Calculated properties

compound  symmetry  system  functional  remark  result
intermetallic Ta2Os3IrZn2  Pn-3m, no. 224  gap: HSE06  Meep, on r²SCAN  -  mask's difference in best focus between two pitches 9.6 nm; contrast of the mask's dense lines 91.9 %
intermetallic MnIrSn  Cmcm, no. 63  gap: HSE06  Meep, on r²SCAN  -  mask's difference in best focus between two pitches 7.2 nm; contrast of the mask's dense lines 94.3 %
Bi2Se2S  Pnma, no. 62  gap: HSE06  Meep, on r²SCAN with the gap of HSE06  -  mask's difference in best focus between two pitches 14.4 nm; contrast of the mask's dense lines 92.8 %
ruthenium titanium antimonide Ru2TiSb  I4/mmm, no. 139  gap: HSE06  an index that was given by hand  with an index that was given by hand  mask's difference in best focus between two pitches 5.5 nm; thickness for an optical density of 3 at 193 nm 52 nm; contrast of the mask's dense lines 97.5 %; film's refractive index n at 193 nm 2.30; film's extinction coefficient k at 193 nm 2.00
Ta3Sn  Pm-3n  gap: HSE06  Meep, on PBEsol  -  mask's difference in best focus between two pitches 7.1 nm; contrast of the mask's dense lines 94.2 %
ordered In0.8Ga0.2N  P42/mnm, no. 136  gap: HSE06  Meep, on r²SCAN+rVV10 with the gap of HSE06  -  mask's difference in best focus between two pitches 10.2 nm; contrast of the mask's dense lines 100 %
TaON  Pbca  gap: HSE06  Meep, on r²SCAN with the gap of HSE06  -  mask's difference in best focus between two pitches 5.6 nm; contrast of the mask's dense lines 97.1 %
HgTaSe2  P-6m2  gap: HSE06  Meep, on r²SCAN+rVV10  -  mask's difference in best focus between two pitches 6.4 nm; contrast of the mask's dense lines 95.3 %
Bi (bismuth)  Im-3m, no. 229  gap: HSE06  an index that was given by hand  with an index that was given by hand  mask's difference in best focus between two pitches 7.7 nm; thickness for an optical density of 3 at 193 nm 51 nm; contrast of the mask's dense lines 93.7 %; film's refractive index n at 193 nm 1.60; film's extinction coefficient k at 193 nm 2.12
BaReOs3Si4  Cm  gap: HSE06  Meep, on r²SCAN  -  mask's difference in best focus between two pitches 5.8 nm; contrast of the mask's dense lines 96.6 %
chalcopyrite lithium gallium telluride  I-42d, no. 122  gap: HSE06  Meep, on r²SCAN+rVV10 with the gap of HSE06  -  mask's difference in best focus between two pitches 6.1 nm; contrast of the mask's dense lines 95.3 %
intermetallic Co4PtGa5  P4/m, no. 83  gap: HSE06  an index that was given by hand  with an index that was given by hand  mask's difference in best focus between two pitches 6.2 nm; thickness for an optical density of 3 at 193 nm 34 nm; contrast of the mask's dense lines 92.6 %; film's refractive index n at 193 nm 2.20; film's extinction coefficient k at 193 nm 3.00